Calculated properties

Task: estimate the HSE result for Li3PSeS3 [Amm2].
Answer: calculated VBM–CBM gap 3.47 eV

Q: What does GGA-PBE give for Sr2TiRuO6 [I4/m] (biaxially strained by +0.5% in the (001) plane)?
A: The net magnetization is 0.20 Bohr magnetons per atom.